Simulation summary

Compound, Symmetry, System, measured, Theory, Remark, Result
beta-trisilicon tetranitride, P63/m, "carbon interstitial (C_{i}), net spin 1 μB at charge -1 and 0 μB at charge -2, in a metastable form at charge -2", -, HSE06, -, E(-/2-) - E_VBM 3.81 eV; E_CBM - E(-/2-) 1.96 eV
monoclinic hafnium(IV) oxide, P21/c, "complex formed by a carbon-for-oxygen substitution and a vacancy on the oxygen sublattice (CO–VO), in its lowest form at each charge", -, r2SCAN, its two charges lie on unlike sites or axes; not checked against measurements, "E(-/2-) - E_VBM 4.08 eV; pressure coefficient of ε(-1/-2) − EV 9 meV/GPa; pressure coefficient of the (-1/-2) transition level relative to the conduction band, as depth below the CBM -3 meV/GPa"
alpha-quartz silicon(IV) oxide, -, "complex formed by a fluorine interstitial and a hydrogen interstitial (F_{i}–H_{i}), net spin 1 μB at charge +1 and 0 μB at charge 0, in a metastable form at charge +1", -, HISS, this method missed its lab check, E(+/0) - E_VBM 0.34 eV; E_CBM - E(+/0) 8.63 eV
free-standing 2H-MoS2 monolayer with Ga at the Mo site, -, -, -, r²SCAN+rVV10, such values missed their lab check, E(+/0) - E_VBM -0.06 eV; E_CBM - E(+/0) 1.83 eV; (+1/0) charge transition level relative to the vacuum level -6.22 eV; E(0/-) - E_VBM 1.10 eV; E_CBM - E(0/-) 0.67 eV; (0/-1) charge transition level relative to the vacuum level -5.06 eV
Ge (germanium), -, "nickel at a substitutional site (NiGe), net spin 1 μB at charge -1 and 2 μB at charge -2", "Ge (Fd-3m): defect level above the valence band = 0.22 eV (for Ni, double acceptor, first ionization level), defect level below the conduction band = 0.303 eV (for Ni, substitutional double acceptor, -/2-, n-type, Arrhenius activation energy, DLTS)", HSE06, the spin is unsure, E(-/2-) - E_VBM 0.37 eV; E_CBM - E(-/2-) 0.42 eV
ordered In0.125Al0.875N, Cm, "hydrogen-for-nitrogen substitution (HN), an ordered alloy, on the 4b site with 3 Al + 1 In neighbours at a mean 1.92 Å", -, r²SCAN with HSE06 band edges, the host's gap may be too narrow, E(2+/0) - E_VBM 2.52 eV; E_CBM - E(2+/0) 2.01 eV
diamond cubic Si, Fd-3m, interstitial Mg, "Si (Fd-3m): defect level below the conduction band = 0.25 eV (for Mg, interstitial Mg, double donor, second donor level, absorption and ESR), defect level below the conduction band = 256 meV (for Mg, interstitial double donor, second ionization (+/2+))", HSE06, a lower state may be missing; a less sure level; may be too deep; this method missed its lab check, E(2+/+) - E_VBM 0.78 eV; E_CBM - E(2+/+) 0.36 eV
4H-carborundum, -, "chlorine-for-carbon substitution (ClC), on the hexagonal site of C, net spin 1 μB at charge 0 and 0 μB at charge -1", -, DD-r²SCAN, -, E(0/-) - E_VBM 2.99 eV; E_CBM - E(0/-) 0.51 eV
free-standing 2H-MoTe2 monolayer with Si at the Mo site, -, -, -, dielectric-dependent range-separated hybrid r²SCAN, the defect holds the carrier little better than the perfect sheet does; a charge is only barely stable; such values missed their lab check, E(-/2-) - E_VBM 1.77 eV; E_CBM - E(-/2-) 0.13 eV; (-1/-2) charge transition level relative to the vacuum level -3.63 eV
zincblende aluminum monophosphide, F-43m, silicon-for-phosphorus substitution (SiP), -, HSE06, not checked against measurements, E(+/0) - E_VBM 0.22 eV; E_CBM - E(+/0) 2.07 eV; E(0/-) - E_VBM 0.74 eV; E_CBM - E(0/-) 1.54 eV
monoclinic zirconium(IV) oxide, P21/c, "rhenium-for-zirconium substitution (ReZr), net spin 1 μB at charge -2 and 0 μB at charge -3", -, HISS, one charge is never the lowest (negative U); the spin is unsure; this method missed its lab check, E(2-/3-) - E_VBM 5.72 eV; E_CBM - E(2-/3-) 0.41 eV
ordered Hf0.5Zr0.5O2, P-1, "fluorine interstitial (F_{i}), an ordered alloy", -, HSE06, a lower state may be missing; the guest may have taken a host atom's site; the host's gap may be too narrow; this method missed its lab check, E(+/-) - E_VBM 1.93 eV; E_CBM - E(+/-) 3.52 eV
monoclinic As2Se3, P21/c, interstitial Ru, -, DD-RSH-CAM, a lower state may be missing; less sure for a partly filled d or f shell; this method missed its lab check, E(2+/+) - E_VBM 0.98 eV; E_CBM - E(2+/+) 1.21 eV; E(+/0) - E_VBM 1.28 eV; E_CBM - E(+/0) 0.90 eV; E(0/2-) - E_VBM 1.55 eV; E_CBM - E(0/2-) 0.64 eV
wurtzite GaN, P63mc, "Ti on Ga's site, in its lowest form at each charge", -, DD-r²SCAN, not checked against measurements, "E(+/0) - E_VBM 3.17 eV; pressure coefficient of ε(+1/0) − EV 11 meV/GPa; pressure coefficient of the (+1/0) transition level relative to the conduction band, as depth below the CBM 27 meV/GPa"
H adsorbed on free-standing single-layer 2H-WS2, -, -, -, r²SCAN+rVV10+SOC, the same atoms are lower as another defect; such values missed their lab check, E(+/0) - E_VBM 0.80 eV; E_CBM - E(+/0) 0.91 eV; (+1/0) charge transition level relative to the vacuum level -4.93 eV
h-BN, P63/mmc, Ni on B's site, -, HSE06, less sure for a partly filled d or f shell; the host's gap may be too narrow; this method missed its lab check, E(+/0) - E_VBM 0.57 eV; E_CBM - E(+/0) 4.94 eV; E(0/-) - E_VBM 2.49 eV; E_CBM - E(0/-) 3.03 eV